Rh2HfGd (P4/mmm, tetragonal) | r2SCAN | formation energy E_f of the most favorable swap defect between two different elements 0.80 eV
NaInS2 (R-3m) | r²SCAN+rVV10 | magnetic moment 0.00 μB per atom
Nb2TbN4 (Cmcm, orthorhombic), (130) surface plane | r2SCAN | surface energy 1.28 J/m2
Sr8Zr7VO24 (P-1), (001) surface | r2SCAN | surface energy 1.23 J/m2
Bi4La2O9 (C2, monoclinic) | HSE06 | theoretical band-gap energy 2.46 eV
AlBa4Si3 (Pmm2, orthorhombic) | revTPSS | magnetic moment 0.00 μB per atom
Sn3Se4 (R-3m, rhombohedral) | r²SCAN+rVV10 | area-normalized exfoliation energy 21.2 meV/Å² | exfoliation energy without dispersion correction 6.27 meV/Å²
CsLiUF8 (I-4) | r2SCAN | volume per atom 17.8 Å³/atom